DFT results

When tetragonal ordered W0.75Mo0.25(100) (P4/nmm, no. 129) (4.7 Å thick) is calculated with HSE06, the calculated band gap is 0.00 eV.
When the (10-10) surface of La3BiSe2 (P-3m1) (11.4 Å film) is calculated with r²SCAN, the surface energy per unit area is 0.98 J/m².
We ran MS1 on K2Li2RhO4 (C2/m) and found that its largest atomic spin magnetic moment is 0.591 μ_B.
When orthorhombic Au3 K1 Sn3(100) (Pmmn, no. 59) (11.6 Å thick) is calculated with HSE06, the electron work function is 3.88 eV.
When tetragonal Mg1 Se3 Zn2 (I-4m2, no. 119) is calculated with HSE06, the calculated largest energy gap near the Fermi level is 2.752 eV and the calculated HOMO-LUMO gap is 2.752 eV.
When orthorhombic Sc1 Ti3(001) (Pmmn, no. 59) (15.7 Å thick) is calculated with GAM (remark: doubtful: it includes the strain energy of another functional's geometry), the surface energy per unit area is 2.07 J/m².
When monoclinic Ag1 Al12 Cu1 (C2/m, no. 12) is calculated with PET-OMAD-S (machine-learned potential), the volume is 15.8 Å³ per atom.
When a 2D sheet of trigonal H6 Li2 O6 Pt1 (P-3, no. 147) (2 monolayers) is calculated with HSE06+D3, the out-of-plane distance between the outermost atoms is 8.164 Å and the mean interlayer spacing ⟨d⟩ is 4.519 Å.
We ran HSE06 on Al substituting for Si in Pt2Co2SiGe (P4mm) (1 in 4) (remark: doubtful: it includes the strain energy of another functional's geometry) and found that its substitutional energy is -0.84 eV.
When Nb-site Zr (ZrNb) in trigonal niobium disilicide (P3_112, no. 151) (1 out of 9) is calculated with PBEsol, the mean density of states in a window of roughly ±0.4 eV centred on E_F is 0.311 states/eV per atom.
When Fe substituting for Pt (next to 3 Hf, 1 In and 8 Pt) in HfPt4In (P21/m) (1 in 16) is calculated with PBEsol, the mean density of states in a window of roughly ±0.4 eV centred on E_F is 0.415 states/eV per atom, the spin polarization near the Fermi level is -29.84 %, the net spin magnetisation per cell is 2.94 μ_B and the largest atomic spin magnetic moment is 2.666 μ_B.
When trigonal Mg6 Pd1 Rh2(0001) (P-3m1, no. 164) (16.9 Å thick) is calculated with MS-B86bl (remark: doubtful: it includes the strain energy of another functional's geometry), the surface energy per unit area is 1.06 J/m².
We ran PBEsol on neutral C at an interstitial site (C_i) in orthorhombic Cu3 Pt1 Zn4 (Pmma, no. 51) (32 atoms/cell) and found that its mean density of states in a window of roughly ±0.4 eV centred on E_F is 0.284 states/eV per atom.
When hexagonal Ir1 Sc6 Te2 (P-62m, no. 189) is calculated with PET-OMAD-S (machine-learned potential), the volume is 21.3 Å³ per atom.
We ran PET-OMat-S (machine-learned potential) on Re-site Mo (MoRe) (site 2 of 3) in monoclinic Cs4 Re6 Se13 (C2/c, no. 15) (1 out of 12) and found that its substitutional energy is -0.74 eV.
We ran r2SCAN+rVV10 on Pb-site In (InPb) (site 2 of 2) in rhombohedral O6 Pb2 Sn1 Ti1 (R3, no. 146) (1 out of 8) and found that its calculated largest energy gap near the Fermi level is 2.612 eV and its calculated HOMO-LUMO gap is 0.113 eV.